DFT results

NaCdP (No. 194) / vdW-DF3-opt1 / C33 23.97 GPa / C44 15.76 GPa / Hill-averaged Poisson ratio 0.269 / aggregate compressional wave velocity V$_{P}$ 3.879 km/s / aggregate shear-wave velocity V$_{S}$ 2.181 km/s / Debye characteristic temperature from elastic data 257.2 K
NiPtPd8Bi2 (C2/m) / LDA (VWN) (remark: doubtful: it includes the strain energy of another functional's geometry) / mixing energy relative to PtPd$_{4}$Bi and NiPd$_{4}$Bi in the C2/m structure -1.100 meV atom⁻¹
AgZnBi (C2/m) / N12 (remark: doubtful) / D(E) averaged from about 0.2 eV below to about 0.2 eV above E$_{F}$ 0.270 states/eV per atom
Mo$_{2}$PtNi (No. 25) / DFT (PBEsol) / B$_{0}$ 284 GPa
KZrAsO$_{5}$ (No. 15) / r2SCAN+rVV10 / volume 14 A^3/atom
Zr2B (R3m) / DFT (PBEsol) / E$_{form}$ -0.5 eV/atom
CaCu$_{2}$Se$_{2}$ (No. 164) / vdW-DF-C09 / volume 19 A^3/atom
Ba$_{2}$AuIn$_{3}$ (No. 8) / r2SCAN+SOC / volume 31 A^3/atom
ordered Hf$_{0.25}$Zr$_{0.5}$Ti$_{0.25}$O$_{2}$ (No. 35) / DFT-LDA / E$_{form}$ -3.7 eV/atom
MgCdZn2Te4 (P3m1) / r2SCAN+D3(BJ) / average electron effective mass 0.13 m₀
ordered Hf$_{0.75}$Zr$_{0.25}$N (No. 25) / PET-OMAD-S (machine-learned potential) / B$_{0}$ 242 GPa
SrCaCdI6 (P312) / rVV10 / B$_{0}$ 16 GPa